Calculated properties

With r2SCAN+rVV10, we obtain for orthorhombic C2H6N4O4PRb (Fdd2) a splitting of the top two valence bands of 0.00 eV. Calculations on monoclinic CsK(OH)I (P2_1/m) with r2SCAN+rVV10 yield a splitting of the top two valence bands of 0.03 eV. Calculations on orthorhombic C12H14Cl2N2 (Pnnm) with r2SCAN+rVV10 yield a splitting of the top two valence bands of 0.00 eV. With r2SCAN+rVV10, we obtain for monoclinic BaGe3Se4 (Pm) a splitting of the top two valence bands of 0.03 eV. With r2SCAN+rVV10, we obtain for CsAlP2Se3S4 (C2) a splitting of the top two valence bands of 0.14 eV. Calculations on AgAsSe2 (P3m1) with r2SCAN+rVV10 yield a splitting of the top two valence bands of 0.55 eV. Calculations on orthorhombic NaLiPdSe2 (Cmc2_1) with r²SCAN yield a splitting of the top two valence bands of 0.08 eV. Calculations on trigonal ordered Ba0.5Sr0.5SO4 (P-3m1) with r²SCAN yield a splitting of the top two valence bands of 0.01 eV.